First-principles data

Within r2SCAN meta-GGA, an O atom (bonded to 2 In and 1 Ga at 1.82 to 2.13 Å) in amorphous InGaZnO4 of low density (4.75 g/cm³) (defect-free, quenched sample 2) (remark: such values missed their lab check; a learned potential made the glass) is found to have a quadrupole coupling C_Q of ¹⁷O of 4.55 MHz and a field-gradient asymmetry η of 0.63.